GeI2Cl2 (space group C2/c) was studied in r²SCAN+rVV10, where its mass that the first step gives off as I equals 31.9 %.